HfNiSi (F-43m), under biaxial strain of +3% in the (001) plane
functional: PBE
reciprocal of the direction-averaged inverse hole effective mass: 0.524 mₑ
strain energy Es: 24.22 meV/atom
half-trace of the in-plane stress tensor (compression negative): 7.906 GPa

Ir2PtNiSi4 (Pm)
functional: SevenNet-0 (machine-learned potential)
K0: 154 GPa

WS2, sheet, -0.75% uniaxial strain in its plane, at right angles to a shortest lattice vector
functional: PBEsol
strain energy Es: 0.698 meV/atom
uniaxial membrane stress (negative in compression): -1.067 N/m

Au3AgSb (P2/m), on the lattice of Au3InSb
functional: PBEsol
density of states N(E) averaged over approximately EF ± 0.2 eV: 0.365 states/eV per atom

TiCo2Al (P4/mmm), uniaxial strain ε = -0.8% along [001]
functional: PBEsol
remark: without LO-TO splitting
maximum zone-center phonon frequency (no LO-TO splitting): 411 1/cm

ZrPtS4, free-standing 2D crystal, uniaxial ε = +1.6% along the shortest lattice translation
functional: HSE06
E_vac − E_VBM: 6.65 eV

SnTe (R-3m), at the lattice parameters of GeTe
functional: SCAN
remark: doubtful
density of states N(E) averaged over approximately EF ± 0.2 eV: 0.147 states/eV per atom

Ti4Ni3P8 (P-4m2), -2.4% equibiaxial strain in (001), other strain components zero
functional: PBE
average nearest-neighbor distance: 2.351 Å
distance from nickel to the closest atom in its first coordination shell: 2.153 Å
longest Ni–neighbour distance in the first coordination sphere: 2.404 Å